| crystal | symmetry | method | effective mass of electrons [m_e] |
|---|---|---|---|
| Ge2SeS | Pmc21 | r²SCAN+rVV10 | 0.34 |
| monoclinic C6H8CdCl2N2 | P21/m | r²SCAN+rVV10 | 0.85 |
| monoclinic RbLa2NbO6 | C2/m | r2SCAN | 3.00 |
| tetragonal Cs2PbBrCl3 | I4mm | r²SCAN+rVV10 | 0.40 |
| orthorhombic BaYAgTe2Se | Cmcm | r²SCAN+rVV10 | 0.53 |
| orthorhombic Tl2NiCl3F | Immm | r²SCAN+U | 14.00 |
| trigonal TlHgGaF6 | P312 | r2SCAN | 0.77 |
| rhombohedral Na2PbUO6 | R3 | r2SCAN | 2.00 |
| monoclinic Pb5S2Br6 | C2/m | r²SCAN+rVV10 | 0.51 |
| Nb2CoIrSn2 | Pm | r2SCAN | 0.31 |
| Zn3Fe9(PO4)8 | P-1 | r²SCAN+U | 0.69 |
| monoclinic SrHCl3 | P21/c | r2SCAN | 0.44 |
| monoclinic C6H4CuN2O10 | C2/c | r²SCAN+rVV10 | 8.40 |
| Tl2SrSnCl6 | R3 | r²SCAN+rVV10 | 1.40 |
| LiMg2ReH6 | R-3m | r2SCAN | 2.20 |
| orthorhombic Ag3VS4 | Pmn21 | r2SCAN | 2.30 |